Calculated properties

La2Au4GaAl3 (#115); r2SCAN (remark: metallic, and in good metals electrons carry most of the heat); bulk over shear modulus: 2.59; longitudinal sound speed: 4.01 km/s; transverse sound speed: 2.02 km/s; mean sound speed: 2.27 km/s; Debye temperature: 246 K; minimum lattice thermal conductivity: 0.59 W/(m K)
sigma-Ta2Al (P42/mnm); r2SCAN (remark: metallic, and in good metals electrons carry most of the heat); bulk over shear modulus: 1.74; longitudinal sound speed: 5.08 km/s; transverse sound speed: 2.90 km/s; mean sound speed: 3.22 km/s; Debye temperature: 373 K; minimum lattice thermal conductivity: 0.92 W/(m K)
ZnAs2 (#98); r2SCAN; bulk over shear modulus: 1.65; longitudinal sound speed: 4.19 km/s; transverse sound speed: 2.43 km/s; mean sound speed: 2.69 km/s; Debye temperature: 288 K; minimum lattice thermal conductivity: 0.65 W/(m K) [measured: ZnAs2 (monoclinic, P21/c): Debye temperature = 234 K]
K3Re2OBr10 (#97); r2SCAN+rVV10; bulk over shear modulus: 1.91; longitudinal sound speed: 2.72 km/s; transverse sound speed: 1.51 km/s; mean sound speed: 1.68 km/s; Debye temperature: 162 K; minimum lattice thermal conductivity: 0.34 W/(m K)